Computed values

The reaction BuPO3H2 → O2P(OH)Bu* + H* (by O-H scission, opening one of the surface's Si-O bonds; BuPO3H2 = butylphosphonic acid) on amorphous SiO2 surface bearing 4.1 OH groups per nm² (1.45 nm² supercell, gas pressure 10 Pa) was studied in transition-state theory on rev-vdW-DF2//r²SCAN+rVV10 (remark: this method missed its lab check on sticking probabilities; an unconfirmed saddle; one patch of a glass that a learned potential made; the product can fall back, so it assumes a further step that takes 1 s; the slab has a lower form; with estimated vibrations), where its base-10 logarithm of the per-site net rate in s⁻¹ at 150 °C, assuming no competing reactions equals -4.9, its base-10 logarithm of the per-site net rate in s⁻¹ at 250 °C, assuming no competing reactions equals -6.5, its base-10 logarithm of the per-site net rate in s⁻¹ at 350 °C, assuming no competing reactions equals -8.2 and its base-10 logarithm of the per-site net rate in s⁻¹ at 450 °C, assuming no competing reactions equals -9.4.